Q: What does r2SCAN give for BeGeN2 (space group I-42d)?
A: The F_vib(50 K) is 101 meV/atom, the F_vib(100 K) is 101 meV/atom, the F_vib(200 K) is 98 meV/atom, the F_vib(298 K) is 90 meV/atom, the F_vib(600 K) is 37 meV/atom and the F_vib(1000 K) is -84 meV/atom.

Q: What does r2SCAN give for monoclinic CsSr(N3)3 (space group No. 15)?
A: The F_vib(50 K) is 98 meV/atom, the F_vib(100 K) is 95 meV/atom, the F_vib(200 K) is 80 meV/atom, the F_vib(298 K) is 57 meV/atom, the F_vib(600 K) is -44 meV/atom and the F_vib(1000 K) is -229 meV/atom.

Task: estimate the r2SCAN result for rhombohedral MgIrF6 (space group No. 148).
Answer: F_vib(50 K) 56 meV/atom, F_vib(100 K) 54 meV/atom, F_vib(200 K) 43 meV/atom, F_vib(298 K) 23 meV/atom, F_vib(600 K) -74 meV/atom and F_vib(1000 K) -261 meV/atom

Q: What does r2SCAN+U+rVV10 give for triclinic In2CrF5 (space group No. 2)?
A: The F_vib(50 K) is 41 meV/atom, the F_vib(100 K) is 37 meV/atom, the F_vib(200 K) is 19 meV/atom, the F_vib(298 K) is -10 meV/atom, the F_vib(600 K) is -136 meV/atom and the F_vib(1000 K) is -362 meV/atom.